DFT results

The complex formed by substitutional scandium on the gallium site and substitutional manganese on the gallium site in wurtzite gallium nitride (charge +1, spin 3/2, about Cs symmetry, nucleus: Ga with 4 N at 1.92 to 1.97 Å, 3.24 Å from the atom with the most spin, mean of 2 alike) was studied in PBEsol on HSE06 geometries, where its nuclear quadrupole coupling constant (NQCC) of gallium-69 equals 15.7 MHz and its N↑ − N↓ in the atom's Voronoi cell equals 0.015 electrons.

The complex formed by substitutional iron on the gallium site and substitutional fluorine on the oxygen site in monoclinic gallium oxide (charge 0, spin 2, on the O site with 3 Ga at a mean 1.91 Å and the Ga site with 6 O at a mean 2.00 Å, about C1 symmetry, nucleus: Ga with 4 O at 1.82 to 1.87 Å, 3.3 Å from the atom with the most spin) was studied in r2SCAN on HSE06 geometries, where its nuclear quadrupole coupling constant (NQCC) of gallium-69 equals 17.6 MHz and its N↑ − N↓ in the atom's Voronoi cell equals 0.005 electrons.